Calculations on Hf₀.₅Zr₀.₅O₂, tetragonal, S.G. P42/nmc (in-plane cell vectors of the polar phase's (011) plane scaled by -1% biaxial strain, own orientation of lowest energy, one special quasi-random Hf₁₆Zr₁₆O₆₄ cell) with r2SCAN+rVV10 yield an average first-shell bond length of Hf of 2.137 Å.